DFT results

| Compound | Symmetry | Method | Volume [A^3/atom] |
|---|---|---|---|
| Na2LiNbO4 | P-6m2 | SevenNet-l3i5 (machine-learned potential) | 13.3 |